DFT results

Within PBE0-D3(BJ)//ωB97X-D3(BJ), F⁻ formation from gaseous CoF(NH$_2$) by electron-induced ion-pair dissociation, leaving Co(NH$_2$)⁺ (remark: not checked against measurements) is found to have a thermochemical threshold energy at 0 K of 9.32 eV. the gas-phase dissociative electron attachment e⁻ + YCl2(NHMe) → YCl2 + NHMe⁻ was studied in ωB97M-V//ωB97X-D3(BJ) (remark: not checked against measurements), where its thermochemical threshold energy at 0 K equals 3.65 eV. Within PBEsol, AlN (P63mc) (wurtzite structure, in hydrostatic tension) is found to have a hydrostatic tensile stress (at 12% mean linear strain) of 34.5 GPa and a hydrostatic tensile stress (at 14% mean linear strain) of 35.5 GPa. gaseous Ti(OMe)4(OH2) (name: aquatetramethoxotitanium) was studied in ωB97M-V without VV10//ωB97X-D3(BJ), where its dipole moment equals 0.31 D. Within transition-state theory on rev-vdW-DF2//r2SCAN+rVV10, MoO2Cl2 adsorbed on a full inhibitor layer of butylamine (bound by BuNH2 + OH* → C4H10N* + H2O; 3.6 per nm²), less one molecule per cell, on non-crystalline Al$_2$O$_3$ with 7.2 surface OH groups per square nanometer (slab cell with a surface area of 1.11 nm²) (remark: not checked against measurements; one patch of a glass that a learned potential made; the slab has a lower form; with estimated vibrations) is found to have a Arrhenius activation energy of molecular desorption (400 °C) of 1.05 eV, a log10 of the rate constant of molecular desorption in s⁻¹ (250 °C) of 7.7, a log10 of the rate constant of molecular desorption in s⁻¹ (400 °C) of 10.0 and a log10 of the rate constant of molecular desorption in s⁻¹ (550 °C) of 11.5. Within rev-vdW-DF2, the reaction Ru(PF2)2* → Ru(PF2)* + PF2* on Ru(0001) (remark: the saddle has no imaginary mode on a rigid slab) is found to have a Ru-P distance in the transition state (breaking bond) of 3.43 Å, a net Bader charge on the adsorbate in the transition state of -0.23 e and a zero-point correction to the forward barrier of 0.00 eV. Within ωB97X-D3(BJ), the gas-phase abstraction HfCl4 + CH3 → HfCl3 + CH3Cl is found to have a Hf-Cl distance (reacting bond in the first reactant) of 2.31 Å, a Hf-Cl Mayer bond order (reacting bond in the first reactant) of 1.17 and a Hirshfeld charge on the Hf in the first reactant of 0.66 e. CH$_2$OH(ads) → CH$_2$(ads) + OH(ads) on Mo(111) was studied in rev-vdW-DF2 (remark: not checked against measurements), where its reaction energy (each species adsorbed separately) equals -1.27 eV. the aqueous equilibrium [Au(H2O)2]⁺ + C2O4²⁻ ⇌ [Au(C2O4)(H2O)]⁻ + H2O (ligand, in any protonation state: oxalate) was studied in r2SCAN-D4/SMD//B3LYP-D4 with no outer waters (remark: the same calculation in ωB97M-V/SMD missed its lab check; the method's mean absolute error on like measurements is 8.8 log units), where its log10 of the binding constant at 25 °C equals 12.1. an uncharged 180° domain wall in an NbOI2-type monolayer of NbOI2 (at +2% strain along the metal-oxygen chain axis with the other axis held, started between two pairs of chains, two walls per 4 cells) was studied in r2SCAN+rVV10 (remark: not checked against measurements; the wall may be at a saddle, and functionals differ widely), where its wall energy (negative if stripes are preferred) equals 0.39 meV/Å, its wall width (from the steepest gradient between rows) equals 4.4 Å and its peak polar displacement between the walls as a share of the uniform layer's equals 1. Within CCSD(T)//ωB97X-D3(BJ), the dissociative attachment process e + SF$_2$Br → F⁻ + SFBr in the gas phase (remark: not checked against measurements) is found to have a thermochemical threshold energy at 0 K of -1.38 eV. Within HSE06, V_O–F complex near the a-SiO$_2$/a-InGaZnO$_4$ interface (a-InGaZnO$_4$ side of interface 1, d = 1.3 Å) (remark: one site in one model; a lower structure may be missing; not checked against measurements) is found to have a binding energy (positive if bound) relative to interstitial F 5.1 Å into the amorphous InGaZnO4 (Fermi level at the VBM of amorphous InGaZnO4) of -1.20 eV, a binding energy (positive if bound) relative to interstitial F 5.1 Å into the amorphous InGaZnO4 (Fermi level at mid-gap of amorphous InGaZnO4) of 1.42 eV and a binding energy (positive if bound) relative to interstitial F 5.1 Å into the amorphous InGaZnO4 (Fermi level at the CBM of amorphous InGaZnO4) of 1.83 eV.